Calculated properties

Within DD-PBE0 on HSE06 geometries, an iron–gallium defect pair (Feᵢ–Ga(Si)) in Si-I (charge +1, spin 2, about Cs symmetry, nucleus: Si with 4 Si at 2.36 to 2.42 Å and 1 Fe at 2.72 Å, 2.72 Å from the atom with the most spin) (remark: the isotropic part lacks core polarization) is found to have a Fermi-contact hyperfine coupling a for silicon-29 of -5.03 MHz and an anisotropic part b of the silicon-29 hyperfine interaction (where A∥ = a + 2b) of -1.47 MHz.
Within TASK, Ta3B2 (P4/mbm) (remark: not checked against measurements) is found to have a spin-summed Fermi surface area of 19.8 Å⁻², a ⟨vF⟩ of 7.42 ×10⁵ m/s and a g(EF), electronic density of states per atom at the Fermi level of 0.225 states/(eV atom).
Within DFT-HSE06, a hydrogen–vacancy defect pair (Hᵢ–V(C)) in 4H-SiC (4H polytype, charge 0, spin 1/2, on the quasi-cubic site of C, about Cs symmetry, nucleus: C with 4 Si at 1.88 to 1.90 Å, 1.9 Å from the atom with the most spin) is found to have an isotropic HFCC for ¹³C of 30.6 MHz, a dipolar ¹³C hyperfine coupling constant T (A∥ = a_iso + 2T) of 4.32 MHz, a Voronoi spin population of the atom of 0.051 electrons, an atomic s spin population ρs (PAW sphere) of 0.005 electrons and a local p-channel spin population (PAW-sphere projection) of 0.020 electrons.
gaseous ZnEtI (name: ethyliodozinc) was studied in ωB97M-V//ωB97X-D3(BJ), where its I 5p weight in the hole orbital created by vertical ionization equals 98 % and its hole-orbital RMS radius (vertical ionisation) equals 1.5 Å.